DFT results

## gaseous MgCp(iPr)
PBE0-D3(BJ) results
shortest Mg-C distance (centre to ligand): 2.104 Å
longest Mg-C distance (centre to ligand): 2.326 Å
intrinsic atomic orbital charge on the central Mg: 1.53 e
Bader charge on the central Mg: 1.60 e

## gaseous MgCp(SH)⁻, doublet, anion of: (cyclopentadienyl)(sulfanyl)magnesium
ωB97X-D3(BJ) results
shortest Mg-C distance (center to ligand): 2.437 Å
longest Mg-C distance (center to ligand): 2.506 Å
Mg-S distance: 2.412 Å
Cp-Mg-S angle: 122 degrees